Calculated properties

SevenNet-0+D3(BJ) (machine-learned potential) run on Hf2PdS6 [#2] (remark: doubtful: it relaxed to a cell whose proportions differ from the given one's by over 8%; without LO-TO splitting) finished: highest Γ-point phonon frequency = 467 cm^-1
PBEsol run on HgGeTe [#31] (remark: without LO-TO splitting) finished: highest Γ-point phonon frequency = 155 cm^-1
PET-OMat-S (machine-learned potential) run on Y2PdAg [#225] (remark: without LO-TO splitting) finished: highest Γ-point phonon frequency = 156 cm^-1
rev-vdW-DF2 run on AuPS2 [Pm] (remark: without LO-TO splitting) finished: highest Γ-point phonon frequency = 562 cm^-1
EAM (force field) run on Cu8Ti3 [#12] (remark: without LO-TO splitting) finished: highest Γ-point phonon frequency = 300 cm^-1
PET-OMat-S (machine-learned potential) run on MnCo3Pd2Ni2 [P-4m2] (remark: without LO-TO splitting) finished: highest Γ-point phonon frequency = 249 cm^-1
WC run on Ga2BN3 [#44], at 10 GPa (remark: without LO-TO splitting) finished: highest Γ-point phonon frequency = 971 cm^-1
PET-MAD-S 1.6 (machine-learned potential) run on ordered CdSe0.8Te0.2 [#160] (remark: without LO-TO splitting) finished: highest Γ-point phonon frequency = 194 cm^-1